r2SCAN predicts that Br incorporated on the Se sublattice (site 2 of 2) in Cu2Al2Se3Te (space group C2) (1 of 12 replaced) has a substitutional energy of 1.96 eV.
r2SCAN+SOC gives the (100) surface plane of Sn3Ge4 (space group C2/m) (hydrogen-terminated film, 14.1 Å thick) a theoretical Eg of 0.16 eV.
PET-OMat-S (machine-learned potential) gives the (100) surface plane of BaCuPS4 (space group I-4) (t_film = 6.8 Å) a specific surface energy of 0.12 J/m^2.
PBEsol gives the (110) surface of VIrCoAl (space group F-43m) (8.3 Å film) a nearest-neighbor distance averaged over all atoms of 2.444 Å, a slab thickness between the outermost nuclei of 6.568 Å and a minimum atomic pair distance r_min of 2.318 Å.
r2SCAN predicts that Sb substituting for As in BaRh2SnAs (space group I4mm) (1 in 5) has an a-axis length of 4.201 Å, a lattice constant c of 13.46 Å, a ⟨dNN⟩ (dopant site, 4-fold coordination) of 2.572 Å and a relative variation of the volume per atom of 1.396 %.
HSE06 predicts that a (001) film of ZrTi3Nb3 (about 15 Å thick (on the ordered crystal's own axes), with Sc for the outermost Zr) has a WF of 3.13 eV.
PBEsol gives Nb incorporated on the Hf sublattice in Hf2MnPd9 (space group P4/mmm) (1 of 4 replaced) an average DOS within approximately ±0.4 eV of the Fermi level of 0.388 states/eV per atom, a spin polarization ratio near the Fermi energy of 20.09 %, a net spin magnetisation per cell of 8.905 μ_B and a maximum site-projected spin moment of 4.067 μ_B.
r2SCAN gives Ni substituting for Fe (site 2 of 2) in Fe4Pt5Pd (space group P4/mmm) (12.5% Ni) an average DOS within approximately ±0.4 eV of the Fermi level of 0.701 states/eV per atom, a spin polarization ratio near the Fermi energy of -42.62 %, a net spin magnetisation per cell of 27.44 μ_B and a maximum site-projected spin moment of 3.419 μ_B.